Calculated properties

[DFT-LDA] LaYO2Te [I4mm]: formation energy from the elements = -3.26 eV atom⁻¹
[DFT (PBEsol)] scandium indium yttrium nitride Sc3In2YN6 [P2/m]: formation energy from the elements = -1.25 eV atom⁻¹
[r2SCAN meta-GGA] Ti2TaMo3 intermetallic [P4mm]: formation energy from the elements = -0.10 eV atom⁻¹
[DFT (PBEsol)] niobium vanadium zinc carbide Nb3VZn2C2 [P3m1]: formation energy from the elements = -0.40 eV atom⁻¹
[RPA@r2SCAN] NbPt2 intermetallic [I4/mmm]: formation energy from the elements = -0.73 eV atom⁻¹
[r2SCAN+SOC] CsRbHg2Bi2 intermetallic [P4mm]: formation energy from the elements = -0.39 eV atom⁻¹
[DFT-LDA] sodium bismuth oxide Na7BiO6 [R3] (remark: doubtful: it includes the strain energy of another functional's geometry): formation energy from the elements = -1.52 eV atom⁻¹
[PET-OMAD-S (machine-learned potential)] In5AlSb5As [P3m1]: formation energy from the elements = -0.09 eV atom⁻¹
[DFT-LDA] calcium silver selenide CaAg2Se2 [P-3m1]: formation energy from the elements = -0.84 eV atom⁻¹
[LAK] AcLaTl2SeS3 [Pm] (remark: doubtful: it includes the strain energy of another functional's geometry): formation energy from the elements = -1.80 eV atom⁻¹
[r2SCAN+SOC] PtCu2In [I-4m2]: formation energy from the elements = -0.23 eV atom⁻¹
[DFT (PBEsol)] mercury magnesium selenide HgMg3Se4 [Amm2]: formation energy from the elements = -0.95 eV atom⁻¹
[PET-MAD-S 1.6 (machine-learned potential)] CsRbAg2BrCl3 [Cm]: formation energy from the elements = -1.42 eV atom⁻¹
[r2SCAN meta-GGA] Ca2Co3Au intermetallic [R-3m]: formation energy from the elements = -0.10 eV atom⁻¹
[HSE06 hybrid DFT] Cs2Li2SeTe [P4mm]: formation energy from the elements = -1.23 eV atom⁻¹
[r2SCAN meta-GGA] Ru5Cu3 intermetallic [Amm2]: formation energy from the elements = 0.28 eV atom⁻¹
[DFT (PBEsol)] Cu6Te3Se [R3]: formation energy from the elements = -0.02 eV atom⁻¹
[RPA@r2SCAN] indium scandium gold silicide InScAu2Si2 [P-6m2]: formation energy from the elements = -0.35 eV atom⁻¹
[vdW-DF2] Cu2Al2SeSTe2 [C2]: formation energy from the elements = -0.64 eV atom⁻¹
[DFT-LDA] magnesium zinc telluride MgZn3Te4 [P-43m] (remark: doubtful: it includes the strain energy of another functional's geometry): formation energy from the elements = -0.50 eV atom⁻¹
[PET-OMAD-S (machine-learned potential)] yttrium molybdenum nitride YMoN3 [Cmcm]: formation energy from the elements = -1.04 eV atom⁻¹
[r2SCAN meta-GGA] lead tin selenide PbSnSe2 [P4/nmm]: formation energy from the elements = -0.54 eV atom⁻¹
[WC] BaRu2Sn intermetallic [R-3m] (remark: doubtful: it includes the strain energy of another functional's geometry): formation energy from the elements = 0.07 eV atom⁻¹
[DFT (PBEsol)] CuGePS [R3m]: formation energy from the elements = -0.26 eV atom⁻¹